When rock-salt MgO with 1 Zr and 2 Li on Mg sites in a 16-formula-unit supercell (most stable configuration found, fully relaxed, monoclinic Cm, pseudocubic a ≤ b ≤ c) is calculated with GGA-PBEsol (remark: not checked against measurements; includes local shifts around the defects), the avg. Mg polar shift ∥ a is 0.004 Å, the polar displacement parallel to b averaged over magnesium sites is 0.000 Å, the average c-axis polar displacement of magnesium atoms is 0.005 Å and the polarization estimated from nominal ionic charges is 0.9 μC/cm².